Calculated properties

- titanium nitride in Fm-3m, open step along [11-2] on the Ti-terminated (111) surface, (375) vicinal surface, unreconstructed, single-layer step, terrace 7.4 Å, lowest-energy edge termination in PBEsol at midway chemical potentials, lowest-coordinated atom Ti with 3 neighbours, nonstoichiometric with +1 N per period w.r.t. bulk and terraces: RPBE on rescaled PBEsol geometries (remark: such dipoles came out smaller than the few measured ones) dipole moment per step-edge period μ_step (positive for a work function decrease) 0.879 D
- Ni in Fm-3m, B step (close-packed, with a triangular microfacet) on the (111) surface, unreconstructed, one layer high, from the vicinal (331) surface with terraces 5.0 Å wide: r2SCAN+rVV10 on rescaled PBEsol geometries (remark: such dipoles came out smaller than the few measured ones) dipole moment per step-edge period μ_step (positive for a work function decrease) 0.157 D
- platinum in Fm-3m, surface step with line direction [010] on the (100) plane, no reconstruction, monolayer-high, from the (501) vicinal surface with 9.8 Å wide terraces: r2SCAN+rVV10 on rescaled PBEsol geometries (remark: such dipoles came out smaller than the few measured ones) dipole moment per step-edge period μ_step (positive for a work function decrease) 0.198 D